{"formula": "a free-standing (010) film of 6 cation layers cut from polar orthorhombic (Pca21) HfO2", "case": "polar axis c, 2×1 cell, bare, doped with 2 Al for Hf and 1 O vacancy per 53 Å² cell, dopants in the second cation layer at the face with the higher vacuum level before doping", "xc": "r2SCAN+rVV10", "remark": "not checked against measurements", "energy of solution with corundum consumed and monoclinic HfO2 released [eV per Al]": 0.526, "change with doping in E_vac(high) − E_vac(low), with high and low denoting the faces as ranked before doping [eV]": -0.39}
{"formula": "free-standing (001) slab of polar orthorhombic (Pca21) ZrO2 with 6 cation layers", "case": "c-axis polarization, (1×2) surface cell, passivated with 2 OH⁻ at the positive polar face and 2 H⁺ at the negative polar face, 1 Al on Zr sites plus 1 F on O sites in a 53 Å² cell, dopants in the top cation layer at the negative polar face", "xc": "r2SCAN+rVV10", "remark": "not checked against measurements", "dopant solution energy per Al atom, referenced to α-Al2O3 and HF consumed and monoclinic ZrO2 and H2O released [eV per Al]": -1.404}